La2Bi2O4TeSe [Pm] by HSE06 hybrid DFT => mixing enthalpy with respect to P21/m LaBiO2Se and P21/m LaBiO2Te 11.76 meV per atom